Simulation summary

## Mg2SeS (space group P-4m2), -1% uniaxial strain along [100]
DFT (LDA) results
energy difference ΔE with respect to the unstrained lattice: 0.391 meV/atom
uniaxial stress (tension positive): -0.522 GPa

## Ga4Al2AsSb5 (space group C2), ε_biax = +0.5% in the (001) plane
MACE-MPA-0 (machine-learned potential) results
energy difference ΔE with respect to the unstrained lattice: 0.385 meV/atom
average in-plane normal stress (+ tensile, − compressive): 0.428 GPa

## TaAsP (space group P2/c), uniaxially strained by +1.6% along [010], zero transverse strain
DFT (r2SCAN) results
energy difference ΔE with respect to the unstrained lattice: 3.405 meV/atom
uniaxial stress (tension positive): 4.092 GPa

## Hf-Ti-Mo-Ir compound Hf2Ti2MoIr3 (space group I-4m2), +1% biaxial strain parallel to (001), zero out-of-plane strain
DFT (r2SCAN) results
remark: doubtful
energy difference ΔE with respect to the unstrained lattice: 4.690 meV/atom

## zinc indium sulfide Zn2In2S5 (space group R3m), -2.25% biaxial strain parallel to (11-20), zero out-of-plane strain
rev-vdW-DF2 results
energy difference ΔE with respect to the unstrained lattice: 10.25 meV/atom
average in-plane normal stress (+ tensile, − compressive): -3.302 GPa

## Fe-Cu-In compound FeCu12In3 (space group P4/mmm), +3% strain applied along the [100] axis
DFT (PBEsol) results
remark: doubtful
energy difference ΔE with respect to the unstrained lattice: 1.136 meV/atom

## Mg6SeS2Te3 (space group P31m), +0.5% biaxial strain in the (0001) plane
MACE-MPA-0+D3(BJ) (machine-learned potential) results
energy difference ΔE with respect to the unstrained lattice: 0.340 meV/atom
average in-plane normal stress (+ tensile, − compressive): 0.387 GPa

## SrCa4Ag5 (space group P4/mmm), -0.5% biaxial strain in the (001) plane
PET-OMat-S (machine-learned potential) results
energy difference ΔE with respect to the unstrained lattice: 0.179 meV/atom
average in-plane normal stress (+ tensile, − compressive): -0.215 GPa

## CdSnSeTe, freestanding sheet, strained +1% along both in-plane axes
PET-OMat-S (machine-learned potential) results
energy difference ΔE with respect to the unstrained lattice: 0.674 meV/atom
mean in-plane 2D stress (positive = tensile): 0.261 N/m

## MgCd3SeTe3 (space group P3m1), -3.6% biaxial strain parallel to (0001), zero out-of-plane strain
PET-OMat-S (machine-learned potential) results
energy difference ΔE with respect to the unstrained lattice: 25.32 meV/atom
average in-plane normal stress (+ tensile, − compressive): -3.550 GPa

## Co-Cu compound CoCu2 (space group P-3m1), ε_biax = +3% in the (0001) plane
MEAM (force field) results
energy difference ΔE with respect to the unstrained lattice: 16.44 meV/atom
average in-plane normal stress (+ tensile, − compressive): 6.968 GPa

## zirconium platinum nickel silicide Zr2PtNiSi4 (space group Pm), +3% biaxial strain parallel to (100), zero out-of-plane strain
PET-OMat-S (machine-learned potential) results
energy difference ΔE with respect to the unstrained lattice: 24.43 meV/atom
average in-plane normal stress (+ tensile, − compressive): 7.527 GPa

## CaWO4 (calcium tungstate) (space group I41/a), ε_biax = +1% in the (100) plane
DFT (r2SCAN) results
energy difference ΔE with respect to the unstrained lattice: 0.838 meV/atom
average in-plane normal stress (+ tensile, − compressive): 1.332 GPa

## Ba3In2As2P2 (space group Cm), ε_biax = +0.75% in the (001) plane
SOGGA results
energy difference ΔE with respect to the unstrained lattice: 0.657 meV/atom
average in-plane normal stress (+ tensile, − compressive): 0.552 GPa

## Zr3IrCoNiAl3 (space group P-6), ε_biax = +2.4% in the (0001) plane
DFT (PBEsol) results
remark: doubtful
energy difference ΔE with respect to the unstrained lattice: 8.425 meV/atom

## MoO3 (space group Cmcm), +0.5% uniaxial strain along [010]
r2SCAN+rVV10 results
energy difference ΔE with respect to the unstrained lattice: -0.038 meV/atom
uniaxial stress (tension positive): 0.178 GPa

## PtN2O2 (space group R-3m), uniaxially strained by +2.4% along [1-100], zero transverse strain
MACE-MPA-0+D3(BJ) (machine-learned potential) results
remark: doubtful: it relaxed to a cell whose proportions differ from the given one's by over 8%
energy difference ΔE with respect to the unstrained lattice: 4.887 meV/atom
uniaxial stress (tension positive): 4.324 GPa

## barium lead telluride Ba2PbTe3 (space group P-3m1), ε_biax = +2% in the (0001) plane
DFT (PBEsol) results
energy difference ΔE with respect to the unstrained lattice: 4.048 meV/atom
average in-plane normal stress (+ tensile, − compressive): 0.840 GPa

## Sc6TeSe (space group Amm2), ε_biax = +3% in the (001) plane
DFT (r2SCAN) results
energy difference ΔE with respect to the unstrained lattice: 18.61 meV/atom
average in-plane normal stress (+ tensile, − compressive): 4.085 GPa

## yttrium hafnium zirconium oxide Y4HfZr3O14 (space group R-3m), ε_biax = -3% in the (0001) plane
DFT (r2SCAN) results
remark: doubtful
energy difference ΔE with respect to the unstrained lattice: 26.51 meV/atom

## Ti4Ru6Bi2SbAs (space group Cm), -3% biaxial strain in the (001) plane
DFT (PBEsol) results
energy difference ΔE with respect to the unstrained lattice: 30.59 meV/atom
average in-plane normal stress (+ tensile, − compressive): -9.881 GPa

## copper cadmium hafnium selenide Cu2CdHfSe4 (space group I-42m), -1% strain applied along the [001] axis
DFT (r2SCAN) results
energy difference ΔE with respect to the unstrained lattice: 0.270 meV/atom
uniaxial stress (tension positive): -0.328 GPa

## Ni-In compound Ni5In3 (space group Cmmm), +1.6% biaxial strain parallel to (010), zero out-of-plane strain
hybrid DFT (HSE06) results
energy difference ΔE with respect to the unstrained lattice: 6.814 meV/atom
average in-plane normal stress (+ tensile, − compressive): 4.523 GPa

## Sc-Co-Cu-Ga compound Sc4CoCu2Ga (space group R-3m), ε_biax = +2.4% in the (10-10) plane
PET-OMat-S (machine-learned potential) results
energy difference ΔE with respect to the unstrained lattice: 8.776 meV/atom
average in-plane normal stress (+ tensile, − compressive): 3.360 GPa